HSE06 predicts that Si5C3 [P-43m] (+1.5% biaxial strain in the (001) plane) has a calculated minimum direct energy gap of 0.261 eV. PBE predicts that ordered Mg₀.₁₂₅Zn₀.₈₇₅S [P3m1, no. 156] has a volume of 20.6 Å³/atom. PET-OMat-S (machine-learned potential) predicts that ordered AgGa₁.₇₅Al₀.₂₅ [Amm2, no. 38] has a polycrystalline shear modulus in the Voigt-Reuss-Hill approximation of 9.34 GPa and a Young's modulus (Voigt–Reuss–Hill average) of 26.71 GPa. HSE06@PBE predicts that ordered Ge₀.₅Si₀.₅O₂ [Cmmm, no. 65] (-1% equibiaxial strain in (100)) has a calculated minimum direct energy gap of 5.342 eV. LDA predicts that C₈Si₇Zr [P3m1, no. 156] has a volume of 10.8 Å³/atom. vdW-DF-cx predicts that B2 NiAl [Pm-3m] (remark: without LO-TO splitting) has a top zone-centre optical mode of 300 1/cm. r²SCAN gives SbAl3P3As [Pmm2] an electronic density of states near the Fermi level (within about 0.2 eV) of 0.188 states/eV per atom. r²SCAN predicts that Al₂As₃Ga₂P [Cm, no. 8] (-1% [100] uniaxial strain) has a volume of 22.1 Å³/atom. PBE+U gives Pb2HfTiO6 [Amm2] a CBM effective mass of 0.30 m₀. PET-OMAD-S (machine-learned potential) predicts that Al₅Mo [P6₃22, no. 182] has a formation enthalpy of -0.23 eV/atom. PBE+D3(BJ) predicts that Pt3Se4Te2 [P-3m1] (P-3m1 order with 67% unlike pairs) has an electronic density of states near the Fermi level (within about 0.2 eV) of 0.356 states/eV per atom and an energy relative to the ordered P3m1 structure of 3.007 meV/atom. PBEsol gives Cd₂HgSe₃ [I-4m2, no. 119] (fixed Cd₂HgS₃ cell) a calculated bandgap energy of 0.15 eV. PBE predicts that Cd₈Ir₃Ni₃ [C2/m, no. 12] ((010)-plane biaxial strain: +2.4%, cell clamped out of plane) has an electronic density of states near the Fermi level (within about 0.4 eV) of 0.802 states/eV per atom and an average in-plane stress (tensile positive) of 4.649 GPa. LDA predicts that ordered VS₀.₅Se₁.₅ [P3m1, no. 156] has an electronic density of states near the Fermi level (within about 0.2 eV) of 0.988 states/eV per atom, a spin polarisation near the Fermi level of -8.89 % and a largest local magnetic moment (spin contribution) of 0.211 Bohr magnetons. r²SCAN predicts that BaLi₂O₇Ta₂ [I4/mmm, no. 139] (-1.5% [110] uniaxial strain) has a CBM effective mass of 0.45 m₀. PBE predicts that SrNi5In [Pnma] has a magnetic moment of 0.17 μB per atom. PBEsol predicts that LiV2O4 [Fd-3m] (started as Imma) has an electronic density of states near the Fermi level (within about 0.4 eV) of 0.674 states/eV per atom, a spin polarisation near the Fermi level of 71.32 % and a largest local magnetic moment (spin contribution) of 1.226 Bohr magnetons. AM05 gives NiPd [P-6m2, no. 187] (-1.5% equibiaxial strain in (10-10)) a calculated bandgap energy of 0.00 eV. r²SCAN gives KScSiO4 [P63] a formation enthalpy of -3.12 eV/atom. PBE predicts that InCuO [Cmme] (remark: doubtful: it includes the strain energy of another functional's geometry) has a formation enthalpy of -0.43 eV/atom. PBEsol gives NdO [Fm-3m, no. 225] a magnetic moment of 1.82 μB per atom. r2SCAN+rVV10 gives KLaIrO4 [I4mm] a calculated bandgap energy of 0.00 eV. PBEsol predicts that NbO₄Y [P2₁, no. 4] (remark: without LO-TO splitting) has a top zone-centre optical mode of 756 1/cm. Experiment gives NbO4Y (M fergusonite (monoclinic), C2/c) a highest zone-centre phonon of 815 cm⁻¹ (powder, Raman-active modes only, Raman spectroscopy). PBEsol gives BrCl₂Cs₃ [Immm, no. 71] (-1.2% [100] uniaxial strain) a unit-cell parameter a of 4.883 Å, a cell length b of 7.019 Å, a c-axis lattice parameter of 14.98 Å, a density of 3.556 g/cm3, a mean nearest-neighbour (NN) spacing of 3.451 Å and a shortest Br–X distance (X in the first shell) of 3.509 Å.